DFT results

r²SCAN run on fcc Rh Σ9 (221)[1-10] symmetrical tilt grain boundary with Co impurity, one solute atom per 0.87 nm² (remark: not checked against measurements; the host has moments that may be an artifact) finished: ΔE_seg,FS from substitutional bulk Rh, minimum-energy site on either fracture surface, negative if bound = -0.30 eV